First-principles data

PBE+D3(BJ) predicts that orthorhombic Mo3WS8 (Pmm2, orthorhombic) (+1.6% biaxial strain in the (010) plane, other dimensions held) (remark: doubtful) has an electron band mass of 0.64 m0.
PBE+D3(BJ) predicts that trigonal W2Mo2S3Se5 (P3m1, trigonal) (+1.5% biaxial strain in the (0001) plane, other dimensions held) has an electron band mass of 0.72 m0.
PBE gives orthorhombic BaSrZrTiO6 (Pmm2, orthorhombic) an electron band mass of 0.65 m0.
PBE predicts that rhombohedral SiGe5N8 (R-3m, rhombohedral) has an electron band mass of 0.19 m0.
PBEsol predicts that rhombohedral AlLaO3 (R-3c, rhombohedral) (on the lattice of AlInO3) has an electron band mass of 0.49 m0.
LDA predicts that tetragonal gallium phosphate (I-4, tetragonal) (+3.6% uniaxial strain along [110], other dimensions held) has an electron band mass of 1.31 m0.
revPBE predicts that rhombohedral SiGe (R-3m, rhombohedral) (+0.5% uniaxial strain along [0001]) has an electron band mass of 0.20 m0.
PBE gives tetragonal BaSrHfSnO6 (P4/nmm, tetragonal) an electron band mass of 0.31 m0.
r2SCAN gives BaCaHf2O6 (P4/mmm) an electron band mass of 0.48 m0.
r2SCAN predicts that theta-alumina (-3% biaxial strain in the (001) plane) has an electron band mass of 0.42 m0.
revPBE gives Ca2ZrSnO6 (Pmm2) an electron band mass of 0.41 m0.
LDA gives tetragonal zinc silicate (I-42m, tetragonal) an electron band mass of 0.36 m0.
PBE predicts that rhombohedral BaAl2HfO6 (R32, rhombohedral) has an electron band mass of 0.63 m0.
rev-vdW-DF2 gives trigonal SnGeS4 (P-3m1, trigonal) an electron band mass of 0.39 m0.
PBEsol predicts that Pb2TiSnO6 (Amm2) (+2.4% shear strain between [010] and [001]) (remark: doubtful: the cells may differ in a second way, such as a distortion that only some of them made, so their differences needn't come from the stated change) has an electron band mass of 0.37 m0.
PBE gives orthorhombic SrBiCuS3 (Cmcm, orthorhombic) (remark: doubtful) an electron band mass of 0.36 m0.
r2SCAN predicts that monoclinic Rb4Pd3Ni3S8 (C2, monoclinic) (+1% biaxial strain in the (001) plane) has an electron band mass of 1.05 m0.
PBEsol predicts that orthorhombic SrSc2HfO6 (Imm2, orthorhombic) has an electron band mass of 1.32 m0.
rSCAN predicts that tetragonal PbZnTe2 (P-4m2, tetragonal) has an electron band mass of 0.24 m0.
PBE predicts that 2H-copper indium oxide (P63/mmc, hexagonal) has an electron band mass of 0.50 m0.
vdW-DF-C09 predicts that triclinic GeSnSi4N8 (P1, triclinic) has an electron band mass of 0.38 m0.
PBEsol gives monoclinic K5SnAs3 (P21/c, monoclinic) (-0.5% biaxial strain in the (001) plane) an electron band mass of 0.13 m0.
GLLB-SC predicts that rhombohedral Li2BiNbO6 (R3, rhombohedral) (+0.5% uniaxial strain along [0001]) has an electron band mass of 0.72 m0.
PBEsol predicts that monoclinic NbVO5 (Cm, monoclinic) (-3.6% biaxial strain in the (001) plane) has an electron band mass of 1.68 m0.
r2SCAN gives LaLuAl2O6 (P-3m1) (+1.5% biaxial strain in the (11-20) plane) an electron band mass of 0.40 m0.
PBEsol predicts that tetragonal Lu2YAlO6 (I4/m, tetragonal) (on the lattice of Lu2ScAlO6) has an electron band mass of 0.55 m0.
PW91 gives cubic BYNO (Fm-3m, cubic) (remark: doubtful) an electron band mass of 0.68 m0.
PBE gives trigonal CdZnTe2 (P3m1, trigonal) (+1.5% biaxial strain in the (0001) plane) an electron band mass of 0.06 m0.
rev-vdW-DF2 gives h-BN (P63/mmc) (+1.6% uniaxial strain along [11-20]) an electron band mass of 0.52 m0.
PBEsol gives orthorhombic zinc metasilicate (Imm2, orthorhombic) (-1.2% biaxial strain in the (100) plane) an electron band mass of 0.34 m0.
PBEsol predicts that Ga2Al2SbAs3 (Fmm2) (+3.6% shear strain between [001] and [010]) has an electron band mass of 0.13 m0.
LDA gives tetragonal BaSr2Hf3O9 (P4/mmm, tetragonal) an electron band mass of 0.46 m0.